r²SCAN run on tetragonal Hf2TaNi9 (space group P4/mmm) finished: bare intraband plasma frequency ħω_p = 2.12 eV, smallest principal value of unscreened ħω_p = 1.74 eV, first (lowest) plasmon energy = 16.14 eV, solar absorptance of an opaque sample = 42 %, light transmittance τv of a 10 nm layer = 10 %, width of the energy range where the principal components of Re ε differ in sign = 0.00 eV
r2SCAN+rVV10 run on tetragonal InAsS4 (space group I-4) finished: shear modulus G = 12.1 GPa, tensile modulus = 31.0 GPa, Poisson's ratio σ = 0.28, density = 3.48 g/cm³, bulk modulus = 22.2 GPa, universal anisotropy index (5G_V/GR + KV/KR − 6) = 2.8
r2SCAN+rVV10 run on monoclinic SrSnS2 (space group Cm) finished: V/N = 26.1 Å³/atom
r²SCAN run on La2Pd4ZnSi3 (space group P-4m2) finished: shear modulus G = 35.6 GPa, tensile modulus = 97.4 GPa, Poisson's ratio σ = 0.37, density = 7.64 g/cm³, bulk modulus = 123 GPa, universal anisotropy index (5G_V/GR + KV/KR − 6) = 1.5